First-principles data

* indium oxybromide (space group Pmmn, #59), +4.5% strain applied along the [010] axis: PET-OMat-S+D3(BJ) (machine-learned potential) lowest optical phonon at the zone centre (negative if imaginary) 49.67 cm⁻¹
* ordered In0.5Al0.5P (space group P-4m2, #115), -0.5% strain applied along the [001] axis: DFT-PBEsol lowest optical phonon at the zone centre (negative if imaginary) 96.19 cm⁻¹, mean electronic relative permittivity 9.538
* Co-Pd-Ni compound CoPdNi (space group P3m1, #156): EAM (force field) lowest optical phonon at the zone centre (negative if imaginary) 87.43 cm⁻¹
* Au-Zn compound AuZn3 (space group Pm-3m, #221): PW91 lowest optical phonon at the zone centre (negative if imaginary) 114.1 cm⁻¹